DFT results

| Compound | Space group | System | Method | Result |
|---|---|---|---|---|
| Ga₂B₂P₃Sb | R3m | at the lattice parameters of Al₂B₂P₃Sb | HISS | theoretical E_gap 1.5 eV |
| SrTiP₂O₈ | C2/m | - | PBEsol | heat of formation -2.8 eV atom⁻¹ |